r²SCAN gives wolframite-type nickel molybdate in P2/c, monoclinic (ε_[010] = +0.8%, uniaxial) a mean atomic volume of 11 A^3/atom.
GW (G0W0 from HSE06) predicts that CaBaAsH in P6₃mc, hexagonal has a theoretical smallest direct gap of 2.900 eV.
PBEsol predicts that Bi₅InBa₂ in I4mm, tetragonal (ε_[110] = -3.6%, uniaxial) has an average lateral strain of 1.619 %.
r²SCAN gives BiInCdTe in R3m, rhombohedral a formation energy of -0.3 eV/atom.